Computed values

| Formula | Space group | Case | Method | Remark | Computed electronic band gap [eV] | lab value |
|---|---|---|---|---|---|---|
| LiHgBiF6 | P3 | - | r2SCAN+D3(BJ)+SOC | - | 3.59 | - |
| hexagonal ScO (scandium oxide) | P6₃/mmc | - | HSE06 | - | 0.00 | - |
| L10 VPt | - | ε_biax = -1% in the (001) plane | PBEsol+DMFT | - | 0.00 | - |
| Mg4SnS4Te | R3m | on the lattice of Cd4SnS4Te | PBEsol | - | 0.81 | - |
| monoclinic PbCd₃Se₂S₂ | C2 | - | PBEsol | - | 1.42 | - |
| orthorhombic Ga₆AlAsSb₆ | Imm2 | +0.5% uniaxial strain parallel to [100] | HISS+SOC | - | 1.17 | - |
| Ca3Al3Si2TaO14 | P321 | - | HSE06 | - | 6.46 | - |
| tetragonal CrNi₂PtN (chromium nickel platinum nitride) | P4/mmm | - | LDA | - | 0.00 | - |
| tetragonal MgCoGe (magnesium cobalt germanide) | P4/nmm | ε_biax = +0.75% in the (001) plane | HSE06 | - | 0.00 | - |
| trigonal Zr₃AlC₂N₂ | P3m1 | - | PBEsol | - | 0.00 | - |
| orthorhombic ordered GaAs₀.₅Sb₀.₅ | Pmm2 | lattice fixed to that of Al₂AsSb | HSE06 | - | 0.43 | unstrained GaAs0.5Sb0.5 (alloy, F-43m): band gap 0.81 eV |
| orthorhombic AuInSTe | I2₁2₁2₁ | - | PBEsol+D3(BJ) | doubtful: it relaxed to a cell whose proportions differ from the given one's by over 8% | 0.00 | - |